[DFT-r2SCAN] cubic MgZrRhZn (space group F-43m), neutral Rh-on-Zr antisite, cell size N_atoms = 32: average nearest-neighbor outward relaxation at the defect site = -0.131 Å, largest displacement magnitude among host-lattice atoms = 0.213 Å